DFT results

When the band of the Hf-O stretch of O bonded to Hf and In (mixed with the motion of the slab's own bonds; one mode per cell) at the reacting site after the step Hf-O-H* + InMe3 → Hf-O-InMe2* + CH4 (earlier: HfCl4 binds at O-H and loses Cl as HCl, then H2O replaces the grafted group's Cl with OH, releasing HCl (three times)) on alpha-cristobalite SiO₂ (101) surface carrying 4.9 × 10¹⁴ single silanols/cm² (1.6 nm² cell) is calculated with r2SCAN+rVV10 (remark: the product may have lower forms; less sure, as it couples to atoms that were held), the contrib. of named motion to band is 42 %.